TeSe3O (space group P1) by r2SCAN+rVV10 → tellurium 5s occupation number per atom 1.6, Te 5s-band center vs. VBM (occupied states) -10.87 eV, tellurium 5p occupation number per atom 2.4, Te 5p-band center vs. VBM (occupied states) -4.80 eV, selenium 4p occupation number per atom 4.0, Se 4p-band center vs. VBM (occupied states) -2.76 eV